Computed values

compound  symmetry  case  method  remark  (2+/0) CTL above the VBM [eV]  (2+/0) CTL below the CBM [eV]
alpha-As2Te3  C2/m  interstitial Mg  r2SCAN+rVV10 with HSE06 band edges  a lower state may be missing; the guest may have taken a host atom's site; spin-orbit coupling matters here, and is left out; this method missed its lab check  0.73  0.03